crystal & symmetry & theory & shear modulus [GPa] & Young's modulus [GPa] & Poisson ratio & density [g/cm³] & hydrostatic bulk modulus [GPa] & universal anisotropy index & expt. \\
\hline
Ru₃YbB₂ & P6/mmm, No. 191 & DFT (r2SCAN) & 99.8 & 261 & 0.31 & 10.6 & 228 & 0.41 & - \\
AuPt₇ & Fm3̄m, No. 225 & DFT (r2SCAN) & 53.5 & 150 & 0.40 & 20.9 & 256 & 0.75 & - \\
V₂PaKO₈ & P3̄m1, No. 164 & DFT (r2SCAN) & 16.8 & 42.4 & 0.26 & 3.83 & 25.2 & 2.0 & - \\
In2BP3O12 & P63/m & DFT (r2SCAN) & 38.2 & 96.2 & 0.26 & 3.84 & 66.4 & 0.70 & In2BP3O12 (hexagonal): density = 3.901 g/cm³ (calculated from X-ray cell) \\
HfScCa₂Sb₄ & P2/m, No. 10 & r²SCAN+rVV10 & 28.3 & 72.9 & 0.29 & 5.87 & 57.8 & 2.3 & - \\
Hf2TiZn & P4/mmm & DFT (r2SCAN) & 37.8 & 102 & 0.35 & 10.2 & 112 & 5.2 & - \\
AlCr₂ & P3̄m1, No. 164 & DFT (r2SCAN) & 107 & 241 & 0.13 & 5.39 & 109 & 0.88 & AlCr2 (I4/mmm): density = 5.633 g/cm³ (X-ray) \\
GaMgLa & P6̄2m, No. 189 & DFT (r2SCAN) & 37.2 & 90.4 & 0.22 & 5.03 & 52.8 & 0.37 & - \\
Al₃FeSi₂ & Pbcn, No. 60 & DFT (r2SCAN) & 88.7 & 215 & 0.21 & 3.76 & 126 & 0.09 & - \\
YLa₃Ge₂C & Immm, No. 71 & DFT (r2SCAN) & 38.9 & 97.2 & 0.25 & 5.71 & 64.0 & 0.39 & - \\
AgSr₂N & R3̄m, No. 166 & r²SCAN+rVV10 & 22.8 & 57.9 & 0.27 & 5.04 & 41.9 & 0.71 & - \\
Mg(VO)₂(PO₄)₂·4H₂O & I4/m, No. 87 & r²SCAN+U & 32.9 & 86.7 & 0.32 & 2.66 & 78.4 & 1.2 & - \\